Crystal; System; Method; Remark; Quadrupole coupling C_Q of ¹⁷O [MHz]
InGaZnO4 in a low-density amorphous state at 5.53 g/cm³; "O atom (bonded to 4 In; 3.71 Å from the defect) at interstitial H (charge +1; as a hydroxyl; nearest metals In at 2.6 Å, Zn at 2.7 Å, In at 2.8 Å, Ga at 3.0 Å and In at 3.1 Å)"; HSE06 on r2SCAN geometries; "such values missed their lab check; a learned potential made the glass"; 1.64